We ran DFT-r2SCAN on a Ga atom (bonded to 4 O at 1.81 to 1.88 Å) (the 2nd highest in coupling of 3 such) in amorphous InGaZnO4 (cooled at 3 K/ps) (defect-free, quenched sample 6) (remark: such values missed their lab check; a learned potential made the glass) and found that its quadrupole coupling C_Q of ⁷¹Ga is -11.8 MHz and its field-gradient asymmetry η is 0.67. When a Ga atom (bonded to 4 O; 3.77 Å from the defect) at an O vacancy (charge +2; the missing O was bonded to 1 In, 1 Ga and 1 Zn; nearest metals Ga at 2.1 Å, Zn at 2.1 Å, In at 2.2 Å, Ga at 3.1 Å and Ga at 3.3 Å) in amorphous InGaZnO_x (In/Ga/Zn molar ratio 3/2/1) is calculated with DFT-r2SCAN (remark: such values missed their lab check; a learned potential made the glass), the quadrupole coupling C_Q of ⁷¹Ga is -17.9 MHz and the field-gradient asymmetry η is 0.25.